First-principles data

tantalum-doped 2H-WS2 (P63/mmc) at a doping level of 5.7×10²⁰ atoms/cm³ (3.12% W-site substitution), periodically doped bulk layered solid, neutral dopants, cell held at the pristine r2SCAN+rVV10 size and shape, no spin-orbit interaction
functional: TASK on r²SCAN+rVV10 geometries
remark: not checked against measurements
relative band velocity at EF (doped/undoped, with the dopant-array band-folding correction): 0.99
Bloch spectral weight of the unfolded band at the Fermi level EF: 82 %
Ta-projected weight of the band at EF: 5.5 %
contribution of the replaced host atom to the band at the Fermi surface before doping: 2.1 %

SnO2 (P42/mnm) with As on 4.17% of the Sn sites (1.1×10²¹ cm⁻³), periodic array of neutral dopants, at the undoped r2SCAN lattice, no spin-orbit coupling
functional: r2SCAN meta-GGA
remark: not checked against measurements; the mass is rough, as the band is strongly mixed
relative band velocity at EF (doped/undoped, with the dopant-array band-folding correction): 0.94

SiGe (F-43m) with Sb on 1.56% of the Si sites (3.7×10²⁰ cm⁻³), ordered alloy, periodic array of neutral dopants, at the undoped r2SCAN lattice, no spin-orbit coupling
functional: TASK on r²SCAN geometries
remark: not checked against measurements
relative band velocity at EF (doped/undoped, with the dopant-array band-folding correction): 0.99
Bloch spectral weight of the unfolded band at the Fermi level EF: 96 %
Sb-projected weight of the band at EF: 3.6 %
contribution of the replaced host atom to the band at the Fermi surface before doping: 0.7 %

4H-SiC (P63mc) with N on 2.78% of the C sites (1.3×10²¹ cm⁻³), periodic array of neutral dopants, site beside 4 Si (hexagonal), at the undoped r2SCAN lattice, site symmetry 3m, no spin-orbit coupling
functional: HSE06 on r²SCAN geometries
remark: not checked against measurements; another form is close in energy, and other methods may prefer it
relative band velocity at EF (doped/undoped, with the dopant-array band-folding correction): 0.97
Bloch spectral weight of the unfolded band at the Fermi level EF: 93 %
N-projected weight of the band at EF: 2.3 %
contribution of the replaced host atom to the band at the Fermi surface before doping: 0.7 %